Simulation summary

Calculations on NaCaAlH6 (space group F-43m) with GGA-PBEsol yield a density ρ of 1.81 g/cc. With spin-polarised PBEsol, we obtain for Os/Co2/Re1/Ag1 at −0.8% strain a work function of 4.87 eV and a capping-layer work of separation W_sep of 6.63 J/m2. With r2SCAN+rVV10, we obtain for orthorhombic indium(II) sulfide (space group Pnnm, no. 58) an E_form of -0.71 eV per atom. Experimentally, it has a formation enthalpy of -33 kcal/mol, or -0.716 eV/atom (298 K). Calculations on Si: the Si(001) surface with 1 B and 2 Ga added, structure cca769 with PBEsol yield an energy relative to the initial configuration of -2.93 eV.